{"compound": "Co3Ni3In2", "space_group": "R3m", "method": "r²SCAN", "density of states within about 0.2 eV of the Fermi energy [states/eV per atom]": 0.948, "spin polarisation of the electronic states near the Fermi level [%]": -58.61, "max. atomic spin moment ms [μ_B]": 2.074}
{"compound": "tetragonal FeRh4AuGa2", "space_group": "No. 123", "system": "-3% biaxial strain in the (001) plane", "method": "HSE06", "density of states within about 0.2 eV of the Fermi energy [states/eV per atom]": 0.400, "spin polarisation of the electronic states near the Fermi level [%]": -9.92, "max. atomic spin moment ms [μ_B]": 3.613}
{"compound": "tetragonal BaZn2Bi2", "space_group": "No. 139", "system": "+1.5% uniaxial strain along [110]", "method": "WC", "density of states within about 0.2 eV of the Fermi energy [states/eV per atom]": 0.268}
{"compound": "trigonal Fe2In3", "space_group": "No. 164", "system": "+1% biaxial strain in the (0001) plane", "method": "WC", "density of states within about 0.2 eV of the Fermi energy [states/eV per atom]": 0.437, "spin polarisation of the electronic states near the Fermi level [%]": -42.33, "max. atomic spin moment ms [μ_B]": 2.346, "strain energy Es [meV per atom]": 2.358, "mean in-plane normal stress in the tension-positive convention [GPa]": 1.999}
{"compound": "rhombohedral Nb2RuCo3", "space_group": "No. 166", "method": "r²SCAN", "density of states within about 0.2 eV of the Fermi energy [states/eV per atom]": 1.432}
{"compound": "tetragonal Ca2Mo2NO5", "space_group": "No. 123", "system": "on the lattice of Sr2Mo2NO5", "method": "r²SCAN", "density of states within about 0.2 eV of the Fermi energy [states/eV per atom]": 0.246}
{"compound": "tetragonal HfIrSi5", "space_group": "No. 123", "method": "HSE06", "density of states within about 0.2 eV of the Fermi energy [states/eV per atom]": 0.396}
{"compound": "tetragonal Ti2NiSi2", "space_group": "No. 127", "system": "on the lattice of Ti2IrSi2", "method": "r²SCAN", "density of states within about 0.2 eV of the Fermi energy [states/eV per atom]": 0.547}
{"compound": "Zr2TaS5Te", "space_group": "Cm", "system": "+1% biaxial strain in the (001) plane, other dimensions held", "method": "r2SCAN+D3(BJ)", "density of states within about 0.2 eV of the Fermi energy [states/eV per atom]": 0.385, "strain energy Es [meV per atom]": 2.170, "mean in-plane normal stress in the tension-positive convention [GPa]": 1.478}
{"compound": "rhombohedral Sc4PdNi3", "space_group": "No. 166", "system": "-3% biaxial strain in the (0001) plane, other dimensions held", "method": "GGA-PBEsol", "density of states within about 0.2 eV of the Fermi energy [states/eV per atom]": 0.649, "strain energy Es [meV per atom]": 27.03, "mean in-plane normal stress in the tension-positive convention [GPa]": -9.598}
{"compound": "Cu2Ag", "space_group": "I4/mmm", "system": "on the lattice of Pd2Ag", "method": "GGA-PBEsol", "density of states within about 0.2 eV of the Fermi energy [states/eV per atom]": 0.335, "avg. Fermi velocity vF [10⁵ m/s]": 9.553, "Voigt–Reuss–Hill shear modulus [GPa]": 25.17, "isotropic Young's modulus in the Voigt–Reuss–Hill (VRH) scheme [GPa]": 66.38, "elastic modulus C11 [GPa]": 130.4, "elastic modulus C12 [GPa]": 26.58}
{"compound": "hexagonal MoIr3", "space_group": "No. 194", "method": "HSE06", "remark": "doubtful", "density of states within about 0.2 eV of the Fermi energy [states/eV per atom]": 0.482}
{"compound": "hexagonal Sr3PtIn3Sn2", "space_group": "No. 189", "system": "-0.5% uniaxial strain along [0001]", "method": "r²SCAN", "density of states within about 0.2 eV of the Fermi energy [states/eV per atom]": 0.372}
{"compound": "tetragonal V5Nb3", "space_group": "No. 123", "system": "on the lattice of V5Mo3", "method": "TPSS", "density of states within about 0.2 eV of the Fermi energy [states/eV per atom]": 1.520}
{"compound": "trigonal Ti3V3C4", "space_group": "No. 156", "method": "optPBE-vdW", "density of states within about 0.2 eV of the Fermi energy [states/eV per atom]": 0.531, "spin polarisation of the electronic states near the Fermi level [%]": -2.43, "max. atomic spin moment ms [μ_B]": 0.594}
{"compound": "orthorhombic In2Al2NAs3", "space_group": "No. 25", "method": "WC", "density of states within about 0.2 eV of the Fermi energy [states/eV per atom]": 0.029}
{"compound": "anti-ThCr2Si2-type Dy2BiO2", "method": "GGA-PBEsol", "density of states within about 0.2 eV of the Fermi energy [states/eV per atom]": 2.907, "spin polarisation of the electronic states near the Fermi level [%]": -95.92, "max. atomic spin moment ms [μ_B]": 4.738}
{"compound": "tetragonal AuAg4", "space_group": "No. 139", "method": "r²SCAN", "density of states within about 0.2 eV of the Fermi energy [states/eV per atom]": 0.239, "Voigt–Reuss–Hill shear modulus [GPa]": 29.88, "isotropic Young's modulus in the Voigt–Reuss–Hill (VRH) scheme [GPa]": 82.36, "elastic modulus C11 [GPa]": 166.7, "elastic modulus C12 [GPa]": 71.60, "elastic modulus C13 [GPa]": 99.89}
{"compound": "rhombohedral Hf5C4O", "space_group": "No. 166", "method": "r²SCAN", "density of states within about 0.2 eV of the Fermi energy [states/eV per atom]": 0.263}
{"compound": "CaLaAg2Pb2", "space_group": "P-3m1", "method": "HSE06", "density of states within about 0.2 eV of the Fermi energy [states/eV per atom]": 0.326}
{"compound": "monoclinic Co6Cu", "space_group": "No. 12", "method": "r²SCAN", "density of states within about 0.2 eV of the Fermi energy [states/eV per atom]": 0.683, "spin polarisation of the electronic states near the Fermi level [%]": -61.57, "max. atomic spin moment ms [μ_B]": 1.887}
{"compound": "eta-AuSn4", "space_group": "No. 68", "system": "+1.5% shear strain between [010] and [001]", "method": "r²SCAN", "density of states within about 0.2 eV of the Fermi energy [states/eV per atom]": 0.405, "σ_shear [GPa]": 0.159}
{"compound": "rhombohedral Pb4N2HBr", "space_group": "No. 166", "method": "r²SCAN", "density of states within about 0.2 eV of the Fermi energy [states/eV per atom]": 0.130}
{"compound": "orthorhombic Hf2WRu3Si3", "space_group": "No. 38", "method": "OFR2", "density of states within about 0.2 eV of the Fermi energy [states/eV per atom]": 0.570}
{"compound": "trigonal TiMnTe4", "space_group": "No. 164", "method": "r2SCAN+rVV10", "density of states within about 0.2 eV of the Fermi energy [states/eV per atom]": 0.491, "spin polarisation of the electronic states near the Fermi level [%]": 54.44, "max. atomic spin moment ms [μ_B]": 3.558}
{"compound": "orthorhombic AgCuAl3", "space_group": "No. 44", "method": "r²SCAN", "density of states within about 0.2 eV of the Fermi energy [states/eV per atom]": 0.328}
{"compound": "rhombohedral CoPt2Pd3", "space_group": "No. 155", "method": "GGA-PBEsol", "density of states within about 0.2 eV of the Fermi energy [states/eV per atom]": 1.421, "spin polarisation of the electronic states near the Fermi level [%]": -50.46, "max. atomic spin moment ms [μ_B]": 2.128}
{"compound": "hexagonal Mg3La3Pt2Pd", "space_group": "No. 189", "system": "+0.5% biaxial strain in the (0001) plane", "method": "MS1", "density of states within about 0.2 eV of the Fermi energy [states/eV per atom]": 0.710, "strain energy Es [meV per atom]": 0.296, "mean in-plane normal stress in the tension-positive convention [GPa]": 0.388}
{"compound": "B2 NiMn", "system": "+1% biaxial strain in the (001) plane", "method": "HSE06", "density of states within about 0.2 eV of the Fermi energy [states/eV per atom]": 0.125, "spin polarisation of the electronic states near the Fermi level [%]": 99.99, "max. atomic spin moment ms [μ_B]": 3.992}
{"compound": "tetragonal LiY2Cu2", "space_group": "No. 127", "system": "at 4 GPa", "method": "HSE06", "remark": "doubtful", "density of states within about 0.2 eV of the Fermi energy [states/eV per atom]": 0.680}
{"compound": "orthorhombic Y5P4S", "space_group": "No. 71", "method": "PBEsol+U+SOC", "density of states within about 0.2 eV of the Fermi energy [states/eV per atom]": 0.177}
{"compound": "orthorhombic Ca2MgCo2", "space_group": "No. 71", "method": "LDA", "density of states within about 0.2 eV of the Fermi energy [states/eV per atom]": 0.712, "spin polarisation of the electronic states near the Fermi level [%]": -23.68, "max. atomic spin moment ms [μ_B]": 0.785}